An O atom (neighbours Zn at 1.96 Å (which has 4 O), Ga at 2.07 Å (5 O), In at 2.28 Å (6 O), In at 2.31 Å (5 O); 2.84 Å from the defect) at an O vacancy holding two H (charge +1; as one H on metal and a hydroxyl; the missing O was bonded to 1 In and 2 Ga; nearest metals Ga at 2.0 Å, Ga at 2.2 Å, In at 2.3 Å, Zn at 2.9 Å and Zn at 3.0 Å) in a-InGaZnO$_4$ was studied in DFT-r2SCAN (remark: a learned potential made the glass; it may ionize in a larger cell; this form is never the stable one in HSE06), where its s-orbital spin population in the atom's PAW sphere equals 0.007 electrons and its atomic p spin population (PAW sphere) equals 0.036 electrons.